At the LDA on r2SCAN+rVV10 geometries level, a free-standing (111) film of 5 cation layers cut from polar orthorhombic (Pca21) ZrO2 (polar axis c, with 1 HCl taken up on each face per 46 Å² cell) (remark: not checked against measurements) shows an energy of the crystal that it was cut from relative to the bulk monoclinic (P21/c) phase of 40.1 meV per cation.
According to rev-vdW-DF2, IrSi(011) (axes b < a < c), Si-terminated, with an atomic I adlayer (cell cross-section 1.57 nm^2) (remark: not checked against measurements) has a mean formation energy per adsorbate (0.6 per nm², against I2(g)) of -1.44 eV, a mean formation energy per adsorbate (2.5 per nm², against I2(g)) of -1.44 eV, a mean formation energy per adsorbate (3.8 per nm², against I2(g)) of -1.45 eV, a mean formation energy per adsorbate (5.1 per nm², against I2(g)) of -1.46 eV, a mean formation energy per adsorbate (6.4 per nm², against I2(g)) of -1.36 eV and a mean formation energy per adsorbate (7.6 per nm², against I2(g)) of -1.31 eV.
At the r²SCAN level, an O atom (bonded to 1 In, 1 Ga and 2 Zn; 3.06 Å from the defect) at an O vacancy (charge 0; the missing O was bonded to 2 In and 2 Zn; nearest metals Zn at 1.7 Å, In at 2.2 Å, In at 2.6 Å, Zn at 3.0 Å and Ga at 3.1 Å) in In-Ga-Zn oxide (amorphous, 1:1:2 metal atomic ratio) (remark: not checked against measurements; a learned potential made the glass; with the core hole its sign may differ) shows an initial-state O 1s binding-energy shift (relative to its element's mean in the defect-free film) of -0.33 eV and an initial-state O 1s binding-energy shift (relative to the same atom without the defect) of -0.15 eV.
According to scalar-relativistic ωB97M-V, an isolated pair of neutral As and Au atoms (lowest electronic state found, relative to the separate atoms) (remark: not checked against measurements) has an interaction energy (0.8 Å apart) of 550.1 eV, an interaction energy (0.9 Å apart) of 340.5 eV, an interaction energy (1 Å apart) of 213.3 eV, an interaction energy (1.1 Å apart) of 132.6 eV, an interaction energy (1.2 Å apart) of 82.39 eV and an interaction energy (1.3 Å apart) of 51.09 eV.
According to r2SCAN-D4//ωB97X-D3(BJ), gaseous AsBr2 (name: arsenic dibromide) (remark: not checked against measurements) has a vertical ionization energy of 8.46 eV, an adiabatic ionization energy of 8.40 eV and a vertical electron affinity of 1.54 eV.
According to RPBE, atomic O on Ru(0001)-(1×1)-H (H in fcc hollows) (surface coverage 0.99 /nm²) (remark: at best metastable, as a reacted form is lower in r2SCAN+rVV10; a bond of the surface opens) has a shortest bond from adsorbate O to surface Ru of 2.00 Å.
According to HSE06 (relaxed in HSE06), a-InGaZnO (In:Ga:Zn = 1:3:2) with one O atom replaced by F (in place of an O atom that had two Ga neighbors at 1.82 and 1.88 Å and one Zn neighbor at 1.94 Å) (remark: a learned potential made the glass; not checked against measurements; one site in one model; the ion has left its site, so it's more like an interstitial near a neutral vacancy) has a transition level below conduction band (+1/-1) of -0.23 eV.
At the PBE0-D3(BJ) level, the gas-phase reaction MnCp(C2Me2)(CO)2 → MnCp(C2Me2)(CO) + CO (C2Me2: 2-butyne) (remark: this method missed its lab check; a ground state's spin is unsure) shows a bond dissociation enthalpy at 298 K of 117.1 kJ/mol and a reaction entropy at 298 K and 1 bar of 184 J/(mol K).